Simulation summary

The H_i–P_S pair in 2H-MoS2 (2H polytype, at the measured lattice, charge 0, atom: Mo with 1 P at 2.37 Å and 5 S at 2.40 to 2.42 Å, 2.4 Å from the defect) was studied in r2SCAN ΔSCF (remark: such values missed their lab check, which had only other elements), where its Mo 3d core-level shift (CLS) referenced to the ideal bulk crystal equals -0.21 eV, its Mo 3d BE shift due to initial-state effects, relative to the perfect lattice equals -0.23 eV and its final-state contribution to the Mo 3d core-level shift relative to the perfect crystal equals 0.02 eV.
Within HSE06 ΔSCF on r2SCAN geometries, Mo_Al in alpha-Al2O3 (charge +3, atom: Mo with 6 O at 1.83 to 1.99 Å, part of the defect) (remark: such values missed their lab check, which had only other elements) is found to have a Mo 3d core-level binding energy shift relative to interstitial Mo in charge state 0 of 11.11 eV.
Within PBEsol ΔSCF on r2SCAN geometries, a Mo atom (bonded to 10 Mo at 2.58 to 3.21 Å and 2 Hf at 3.18 to 3.65 Å; 2.0 Å from the defect's centre; in the electrode's outer plane) at an O vacancy (1.9 Å into the monoclinic HfO2(010) from the electrode's outer plane) in a stack of m-HfO2(010) between two Mo(110) contacts (5.6 extra O/nm²) (remark: atoms' shifts narrowly missed their lab check; one small model of the interface) is found to have an EB(Mo 3d, with defect) − EB(Mo 3d, same atom without defect) of -0.28 eV, a Mo 3d chemical shift due to initial-state effects, relative to the same atom in the defect-free system of -0.31 eV and a contribution of final-state screening to the molybdenum 3d XPS shift compared with the same atom without the defect of 0.03 eV.
Within PBEsol ΔSCF on HSE06+D3(BJ) geometries, a Mo atom (bonded to 6 S at 2.39 Å; 3.1 Å into the monolayer MoS2 from the interface) in a stack of h-BN on monolayer MoS2 (remark: atoms' shifts narrowly missed their lab check; one small model of the interface) is found to have a core-level Mo 3d binding-energy shift (relative to the mean line inside the monolayer MoS2) of 0.00 eV, an initial-state part of the Mo 3d shift (relative to the mean line inside the monolayer MoS2) of 0.00 eV and a final-state (screening) part of the Mo 3d shift (relative to the mean line inside the monolayer MoS2) of 0.00 eV.